First-principles data

Crystal & Space group & System & Theory & Remark & Result \\
\hline
α-Al$_{2}$O$_{3}$ & R$\bar{3}$c & germanium-nitrogen pair ($\mathrm{Ge_{Al}}$–$\mathrm{N_{O}}$), charge -1, spin 1/2, about C1 symmetry, nucleus: O with 3 Al at 1.81 to 1.94 Å and 1 Ge at 2.20 Å, 2.2 Å from the atom with the most spin & DD-PBE0 on HSE06 geometries & this charge is never the stable one & isotropic ¹⁷O hyperfine coupling a -48.2 MHz; axial ¹⁷O hyperfine coupling b (A∥ = a + 2b) -8.58 MHz; quadrupole coupling eQVzz/h of ¹⁷O 2.15 MHz; net spin on the atom (in its Voronoi cell) 0.054 electrons \\
monoclinic HfO2 & P21/c & Y on Hf's site next to Zr on Hf's site, charge 0, spin 1/2, about C1 symmetry, nucleus: O with 1 Zr at 1.99 Å, 1 Hf at 2.10 Å and 1 Y at 2.16 Å, 2.9 Å from the atom with the most spin & HSE06 & - & isotropic ¹⁷O hyperfine coupling a -4.74 MHz; axial ¹⁷O hyperfine coupling b (A∥ = a + 2b) -4.22 MHz; quadrupole coupling eQVzz/h of ¹⁷O -0.91 MHz; field-gradient asymmetry η 0.40; net spin on the atom (in its Voronoi cell) 0.023 electrons; net s spin on the atom (in its PAW sphere) 0.001 electrons \\
monoclinic ZrO$_{2}$ & - & chlorine-tantalum pair ($\mathrm{Cl_{O}}$–$\mathrm{Ta_{Zr}}$), charge 0, spin 1, on the O site with 3 Zr at a mean 2.09 Å, about C1 symmetry, nucleus: O with 2 Zr at 2.05 to 2.08 Å and 1 Ta at 2.14 Å, 2.14 Å from the atom with the most spin & PBEsol on HSE06 geometries & - & isotropic ¹⁷O hyperfine coupling a 2.53 MHz; axial ¹⁷O hyperfine coupling b (A∥ = a + 2b) 1.14 MHz; quadrupole coupling eQVzz/h of ¹⁷O -2.06 MHz; net spin on the atom (in its Voronoi cell) 0.064 electrons \\
HfZrO$_{4}$ & Pc & magnesium-yttrium pair ($\mathrm{Mg_{Hf}}$–$\mathrm{Y_{Hf}}$), polar orthorhombic phase, Hf and Zr in alternate (001) planes, charge 0, spin 1/2, about C1 symmetry, nucleus: O with 2 Hf at 2.09 to 2.13 Å, 1 O at 2.17 Å and 1 Zr at 2.21 Å, 2.17 Å from the atom with the most spin & PBEsol on HSE06 geometries & a lower, rearranged state exists & isotropic ¹⁷O hyperfine coupling a -40.3 MHz; axial ¹⁷O hyperfine coupling b (A∥ = a + 2b) -57.2 MHz; quadrupole coupling eQVzz/h of ¹⁷O -4.94 MHz; net spin on the atom (in its Voronoi cell) 0.365 electrons \\